{"formula": "molybdenum", "sg": "Im-3m", "case": "(100) cleavage through a layer of interstitial N, 1 N per 4 primitive in-plane unit cells (planar density 2.52 × 10¹⁴ cm⁻²), electrically neutral cell, cleaved between layers initially 1.58 Å apart, N on the relaxed fracture surface", "xc": "DFT-r2SCAN", "remark": "r2SCAN probably overstates the clean faces' magnetism", "Bader charge on N [e]": -1.43, "closest N-Mo contact [Å]": 2.115, "N height above the topmost host atom [Å]": 0.53}
{"formula": "Ge4SeS3", "sg": "P-1", "case": "Zr atom occupying a Ge lattice site, at the 2i position of the ordered alloy, a site surrounded by 2 S and 1 Se atoms at 2.48 Å on average", "xc": "DD-RSH-CAM", "luminescence band width at room temperature for capture of an electron by the defect with charge +2 [eV]": 0.26}
{"formula": "CaAl2", "sg": "Fd-3m", "case": "additional atom of calcium, occupying an Al site after displacing its Al atom", "xc": "DFT-r2SCAN", "point-defect relaxation volume from a 192-site supercell calculation [Å3]": 52.2, "nearest defect atom–Al distance [Å]": 2.99}
{"formula": "the aqueous equilibrium [V(H2O)6]³⁺ + H2PO4⁻ ⇌ [V(H2PO4)(H2O)5]²⁺ + H2O", "case": "ligand, in any protonation state: phosphate", "xc": "ωB97M-V/C-PCM//B3LYP-D4 with no outer waters", "remark": "the same calculation in ωB97M-V/SMD missed its lab check", "log₁₀ K_bind (25 °C)": 19.1}